Q: What does r2SCAN+SOC give for hexagonal antiperovskite Ba3NSb?
A: The formation energy from the elements is -1.09 eV atom⁻¹.